Q: What does DFT (PBEsol) give for iron copper selenide (FeCuSe$_{3}$) (R-3)?
A: The magnetic moment is 0.00 μB per atom.

Task: estimate the HSEsol result for Y$_{6}$Co$_{4}$AgAu intermetallic (I4/mmm).
Answer: magnetic moment 0.27 μB per atom